Task: estimate the PBE+D2 result for Ti3O2 (R-3c) (remark: doubtful).
Answer: density of states within about 0.2 eV of the Fermi level 0.314 states/eV per atom

Q: What does DFT-PBE give for a slab model of the (001) surface of FeSb2 (thickness ~8 Å, Co replacing the outermost Fe atoms)?
A: The density of states within about 0.2 eV of the Fermi level is 0.948 states/eV per atom, the spin polarisation near the Fermi level is -31.87 % and the largest spin moment on one atom is 1.414 μB.

Q: What does DFT (LDA) give for the MnVO4(100) surface (Cmmm) (12.6 Å thick layer)?
A: The density of states within about 0.2 eV of the Fermi level is 0.515 states/eV per atom, the spin polarisation near the Fermi level is -36.54 % and the largest spin moment on one atom is 2.486 μB.

Task: estimate the DFT-PBEsol result for a freestanding sheet of HfTe2 (P-3m1) (thickness of 2 layers).
Answer: density of states within about 0.2 eV of the Fermi level 0.271 states/eV per atom

Q: What does rev-vdW-DF2 give for the (110) surface of Ti (Fm-3m) (10.0 Å film)?
A: The density of states within about 0.2 eV of the Fermi level is 1.637 states/eV per atom.

Task: estimate the DFT (LDA) result for the fcc Ru(001) surface (9.4 Å thick layer).
Answer: density of states within about 0.2 eV of the Fermi level 1.447 states/eV per atom

Q: What does LDA (VWN) give for PtCu2 (P-3m1)?
A: The density of states within about 0.2 eV of the Fermi level is 0.373 states/eV per atom and the mean Fermi velocity is 8.018 10⁵ m/s.

Q: What does DFT (r2SCAN) give for fcc Zr?
A: The density of states within about 0.2 eV of the Fermi level is 1.417 states/eV per atom and the mean Fermi velocity is 4.952 10⁵ m/s.

Q: What does DFT-PBE give for the Co2ZrSi2(100) surface (I4/mmm) (5.6 Å thick layer)?
A: The density of states within about 0.2 eV of the Fermi level is 1.034 states/eV per atom.

Q: What does DFT-PBE give for a freestanding sheet of MoReS4 (Cm) (thickness of 2 layers)?
A: The density of states within about 0.2 eV of the Fermi level is 0.475 states/eV per atom.

Q: What does DFT-PBEsol give for the (11-20) surface of InAlCTe (R3m) (5.3 Å film)?
A: The density of states within about 0.2 eV of the Fermi level is 0.614 states/eV per atom.

Q: What does DFT-PBEsol give for the C49-TiSi2(001) surface (3.6 Å thick layer)?
A: The density of states within about 0.2 eV of the Fermi level is 0.758 states/eV per atom.

Task: estimate the DFT (LDA) result for the Mo6C5(110) surface (C2/m) (4.4 Å thick layer).
Answer: density of states within about 0.2 eV of the Fermi level 0.811 states/eV per atom

Task: estimate the DFT-PBE result for the (001) surface of AgCu2Sn (Cmcm) (11.0 Å film).
Answer: density of states within about 0.2 eV of the Fermi level 0.348 states/eV per atom

Task: estimate the DFT-PBE result for the Ag2In(11-20) surface (R-3m) (6.3 Å thick layer).
Answer: density of states within about 0.2 eV of the Fermi level 0.439 states/eV per atom

Q: What does DFT-PBE give for the γ′-TaCo3(111) surface (8.3 Å thick layer)?
A: The density of states within about 0.2 eV of the Fermi level is 1.584 states/eV per atom.